With LAK ΔSCF on r²SCAN geometries, we obtain for an O atom (of a hydroxyl; neighbours Zn at 1.98 Å (which has 3 O), Zn at 2.00 Å (4 O); H at 0.977 Å; 0.98 Å from the defect) at interstitial H (charge -1; as a hydroxyl; nearest metals Zn at 2.2 Å, Zn at 2.5 Å, Ga at 2.5 Å, Ga at 2.7 Å and Ga at 2.7 Å) in amorphous Ga-Zn-O with Ga:Zn = 2:1 (remark: a learned potential made the glass; the structure isn't a minimum in HSE06; metals trap two of the electrons; includes a lasting rearrangement of the glass; without the cell's charged background, about 0.2 eV higher per unit of positive charge) an O 1s XPS binding energy shift vs. the mean over O atoms in the defect-free film of 0.43 eV.
With DD-r²SCAN, we obtain for the (Sc$_\text{Si}$–F$_\text{i}$) defect complex in 4H-carborundum (in its lowest form at each charge) (remark: not checked against measurements) a relaxation volume in charge state -2 with the Fermi level at the valence band maximum of 18.0 Å³, a relaxation volume (charge state -2, electron reservoir at the CBM) of 17.1 Å³, a dΔE_f/dε for (001) in-plane biaxial strain (positive in tension), q = -2, ε$_F$ = 0 at the VBM of -495 meV/%, a lowest slope of formation energy vs. tensile strain among defect orientations, uniaxial stress along [100], charge -2, Fermi level at the valence band maximum of -244 meV/% and an upper limit over orientations of the formation energy vs. tensile strain slope, uniaxial stress along [100], charge -2, Fermi energy at the valence band edge of -174 meV/%.
Calculations on the point defect Cu$_\text{Sn}$ in tetragonal rutile tin(IV) oxide (charge 0, spin 3/2, about C2v symmetry, nucleus: Sn with 6 O at 2.05 to 2.08 Å, 3.69 Å from the atom with the most spin, mean of 4 alike) with DD-PBE0 on HSE06 geometries (remark: the ground state is unsure) yield a net spin within the atom's Voronoi cell of 0.001 electrons.
Calculations on Ta$_{60}$Si$_{15}$C$_{25}$ in amorphous form (melt-quenched, atoms at rest) with PBEsol + Kubo-Greenwood (remark: the same calculation in r2SCAN missed its lab check on glasses; some light atoms bonded to each other; a learned potential made the glass) yield a zero-temperature resistivity of 178 μΩ·cm.
Calculations on aqueous HF cleavage of the Si-O bond of Si(CH$_3$)$_2$-O in the ring cluster Si(CH$_3$)$_2$O(SiH$_2$O)$_3$ (model of a low-k organosilicate dielectric) (3 further explicit waters, etchant at 1 mol/L, associative path) with LC-ωPBE-D3(BJ)/SMD//B3LYP-D4 (remark: this method missed its lab check) yield a ΔG‡(25 °C, largest rise from reactants or any earlier minimum) of 99.2 kJ mol⁻¹ and a decadic logarithm of the Eyring–Polanyi rate per bond in s⁻¹ at 25 °C with etchant at 1 mol dm⁻³ of -4.6.
With r²SCAN+rVV10, we obtain for a freestanding ZrO$_2$ membrane with (110) faces and 6 cation layers, derived from the tetragonal P42/nmc polymorph (indexed on a 3.6 × 3.6 × 5.2 Å cell, with 2 NH3 taken up on each face per 26 Å² cell) (remark: not checked against measurements; the bare film is only metastable; it may have no barrier to the lower form; sensitive to the arrangement of H; only metastable) a change in ionization potential relative to the bare film (from the bulk VBM, averaged over both surfaces) of -2.62 eV.
Calculations on the aqueous HO$_2$⁻ etch step that breaks the Hf-O bond of the HfO$_2$ model cluster Hf(OH)$_3$-OHf(OH)$_3$ but not the etchant's O-O bond (3 further explicit waters, etchant at 1 mol/L, a path on which the metal first binds the new group) with PBE0-D3(BJ)/SMD//B3LYP-D4 (remark: this method missed its lab check; the metal has fewer neighbors than in many solids, so may react far more easily than its film; the metal may hold too few waters; ωB97M-V's barriers on metals are below measured ones; forms with a further bridge, which can be much lower, were left out) yield a ΔG‡(25 °C, largest rise from reactants or any earlier minimum) of 36.7 kJ mol⁻¹ and a decadic logarithm of the Eyring–Polanyi rate per bond in s⁻¹ at 25 °C with etchant at 1 mol dm⁻³ of 6.4.
With HSE06, we obtain for the (Al$_\text{Si}$–Na$_\text{i}$) defect complex in low quartz (silicon(IV) oxide) (charge -1, spin 1/2, about C1 symmetry, nucleus: Na with 6 O at 2.19 to 2.43 Å, part of the defect, 2.7 Å from the atom with the most spin) (remark: this charge is never the stable one; the isotropic part lacks core polarization) a principal ²³Na hyperfine coupling constant (smallest in magnitude) of 8.03 MHz, an A(²³Na) principal component of intermediate magnitude of 8.12 MHz and an A(²³Na) principal component of largest magnitude of 9.45 MHz.